formula & space group & functional & formation energy [eV/atom] \\
\hline
CsAlSiO$_{4}$ & Pnc2, #30 & LDA & -3.06 \\